A surface N atom (bonded to 5 Ti, and to Zr of the adsorbate; 0.1 Å above the adsorbate-free surface's top heavy atom) beside intact adsorbed Zr(NMe2)4 on clean (100) surface of TiN (coverage 0.86 per nm²) was studied in r²SCAN+rVV10, where its smallest bonded N–Ti distance equals 2.15 Å, its maximum N–Ti bond length equals 2.20 Å and its length of the N-Zr bond to the adsorbed species equals 2.34 Å.